CaZn (space group Cmcm) by hybrid DFT (HSE06) (remark: without LO-TO splitting) => highest Γ-point phonon frequency 179 cm⁻¹
AlY2LuO6 (space group P3m1) by DFT-PBEsol (remark: without LO-TO splitting) => highest Γ-point phonon frequency 673 cm⁻¹